Simulation summary

| Formula | Case | Method | Remark | Initial-state σ(ΔEB) of O 1s across atoms [eV] | Most negative initial-state O 1s XPS chemical shift from the mean binding energy [eV] | Maximum initial-state O 1s binding-energy shift relative to the mean over these atoms [eV] |
|---|---|---|---|---|---|---|
| amorphous oxide of Ga and Zn in the atomic ratio 5:1 | 102 O atoms, pristine structure from quench run 7 | r²SCAN | not checked against measurements; a learned potential made the glass | 0.38 | -0.71 | 0.88 |